DFT results

Q: What does MS1 give for monoclinic Sr2AsPF2 (space group Pm, monoclinic)?
A: The DOS near EF (about ±0.4 eV) is 0.152 states/eV per atom.

Q: What does hybrid DFT (HSE06) give for the (001) surface of monoclinic Mn2Zn5 (space group C2/c, monoclinic) (10.2 Å film) (remark: not the ground state)?
A: The magnetic moment is 1.2 μ_B/atom.

Q: What does HISS give for a two-dimensional structure of rhombohedral WSTe (space group R3m, rhombohedral) (2 layers)?
A: The theoretical E_gap is 1.2 eV.

Q: What does DFT (PBEsol) give for the (010) surface of monoclinic Mg2Zn3Al2 (space group C2/m, monoclinic) (10.2 Å film)?
A: The surface energy per unit area is 1.0 J/m².

Q: What does vdW-DF-C09 give for tetragonal MnPdAl2 (space group P4/mmm, tetragonal)?
A: The DOS near EF (about ±0.2 eV) is 0.447 states/eV per atom, the mean magnitude of the group velocity on the Fermi surface is 4.370 10⁵ m/s, the spin polarization P close to the Fermi level is -44.64 % and the largest single-site spin moment (m_max) is 2.097 μB.

Task: estimate the DFT (r2SCAN) result for triclinic Pt3BSi8P6 (space group P1, triclinic) (far pair).
Answer: lattice parameter along the a axis 8.346 Å, lattice parameter b 9.074 Å, unit cell dimension c 9.507 Å and minimum distance between the two boron atoms 4.311 Å

Task: estimate the MS-PBEl result for monoclinic GaAlS2Se (space group Cm, monoclinic) (remark: doubtful: it includes the strain energy of another functional's geometry).
Answer: ΔEf -0.8 eV/atom

Task: estimate the DFT-LDA result for Ti6Ir7Al16 (space group Fm-3m) (remark: doubtful).
Answer: DOS near EF (about ±0.4 eV) 0.533 states/eV per atom